First-principles data

## lanthanum manganese aluminum oxide (La2MnAlO6) (P4/mmm, tetragonal)
PBE results
remark: doubtful
net spin moment: 0.3 μB per atom

## cobalt zinc sulfide (CoZnS2) (Cm, monoclinic)
PBEsol results
net spin moment: 0.0 μB per atom